Crystal; Space group; System; Method; Remark; Sharvin conductance per unit width with E_F shifted by -0.2 eV [G₀/nm]; Sharvin conductance per unit width with E_F shifted by -0.1 eV [G₀/nm]; Sharvin conductance per unit width with E_F shifted by +0.1 eV [G₀/nm]; Sharvin conductance per unit width with E_F shifted by +0.2 eV [G₀/nm]
orthorhombic TiSi₂ (titanium disilicide); Fddd; substrate-free layer, 0.62 nm thick, parallel to the (010) plane, 9-atomic-layer slab, a shortest and c longest, Si termination on both sides, each cut 0.72 Å above the next Ti plane, ordered N overlayer adsorbed on the top side at a coverage of 4.9 atoms nm⁻², T = 300 K, I ∥ [100]; PBEsol on rescaled r2SCAN geometries; "not checked against measurements; partly reconstructed from the ideal cut"; 2.52; 2.17; 2.77; 2.67